Calculations on tetragonal LaPS4 (I41/acd, #142) with r2SCAN+rVV10 yield a band gap pressure coefficient of 26.9 meV/GPa, a calculated dE_g/d ln V of -1.05 eV, a calculated direct band gap deformation potential ∂Eg,dir/∂ln V of -1.87 eV and a bulk modulus under hydrostatic loading of 39.2 GPa.
Calculations on TiFe22B6 (Fm-3m) with r2SCAN yield a magnetisation μ0M of 2.00 T and a spin polarization P at the Fermi energy of -59 %.
With r2SCAN, we obtain for orthorhombic intermetallic HfZr2In3 (Cmmm, #65) an absolute value of eQV_zz/h at the zirconium nucleus of 23.1 MHz and a highest ν_NQR(Zr) of 6.91 MHz.
With r2SCAN, we obtain for tetragonal intermetallic YHfPd2 (P4/mmm, #123) a Bader partial charge averaged over Y sites of 1.60 e, a Bader partial charge averaged over Hf sites of 1.69 e and a Bader partial charge averaged over Pd sites of -1.65 e.